Calculated properties

| compound | symmetry | case | measured | method | remark | result |
|---|---|---|---|---|---|---|
| ZrS₃ | P2₁/m, #11 | - | optical gap = 2.17 eV (monoclinic, single crystal, optical transmission) | DD-RSH-CAM | - | calculated largest gap near EF 2.333 eV; calculated highest occupied to lowest unoccupied eigenvalue gap 2.333 eV |
| FrLuS2 | P63/mmc | Ca substituting for Lu, 1 in 8 | - | DSH | doubtful: the k-mesh, or the interpolation on it, may be too coarse | calculated largest gap near EF 3.003 eV; total magnetic moment per cell 0.500 μ_B; maximum site-projected spin moment 0.072 μ_B |
| RbNaMg₂P₂ | P4mm, #99 | arsenic dopant on a phosphorus site (site 2 of 2), x_As = 6.25% | - | PBEsol+D3 | - | calculated largest gap near EF 1.165 eV; calculated highest occupied to lowest unoccupied eigenvalue gap 1.165 eV |
| AgNCO | P21/m | Be substituting for N, 1 in 12 | - | HSE06+D3(BJ) | doubtful | calculated largest gap near EF 1.272 eV |
| Rb₃NaW₂O₈ | P-3m1, #164 | - | - | hybrid DFT (HSE06) | - | calculated largest gap near EF 6.494 eV; calculated highest occupied to lowest unoccupied eigenvalue gap 6.494 eV |
| CoS₂Cl₂ | C2/m, #12 | nitrogen dopant on a sulfur site (3-fold site), 1 out of 12 | - | DD-RSH-CAM | doubtful: the cells may be in different spin or electronic states, so their differences needn't come from the stated change | calculated largest gap near EF 1.050 eV; calculated highest occupied to lowest unoccupied eigenvalue gap 1.050 eV; maximum site-projected spin moment 0.201 μ_B |
| wurtzite ZnSe | - | zirconium dopant on a zinc site, 1 out of 24 | undoped ZnSe (wurtzite, P63mc): band gap = 2.8 eV | hybrid DFT (HSE06) | - | calculated largest gap near EF 2.137 eV; calculated highest occupied to lowest unoccupied eigenvalue gap 0.249 eV; maximum site-projected spin moment 1.166 μ_B |
| CdHg4Zn3Te8 | Cmm2 | Bi substituting for Zn (site 2 of 2), 1 in 6 | - | hybrid DFT (HSE06) | - | calculated largest gap near EF 0.491 eV; calculated highest occupied to lowest unoccupied eigenvalue gap 0.000 eV |